Compound; Case; Theory; Remark; Result
an O vacancy with added 2 H near the interface of orthorhombic Hf0.5Zr0.5O2(100) on amorphous SiO2; 3.0 Å into the orthorhombic Hf0.5Zr0.5O2 from interface 1; r²SCAN; "one site in one model; a metastable level in HSE06; the passivant doesn't stay bonded at the defect; a nearby site is lower; a lower state of another sort isn't counted; its depth differs with its charge; the same calculation in HSE06 missed its lab check"; ε(+4/+3) above the valence band of orthorhombic-phase Hf0.5Zr0.5O2 2.68 eV
O vacancy in the interfacial region of orthorhombic Hf0.5Zr0.5O2(100) on amorphous Al2O3; 1.3 Å into the amorphous Al2O3 from interface 1, at a site bonded to 3 Al; HISS; "one site in one model; a metastable level in HSE06; the same calculation in HSE06 missed its lab check"; ε(+1/0) above the valence band of orthorhombic-phase Hf0.5Zr0.5O2 4.02 eV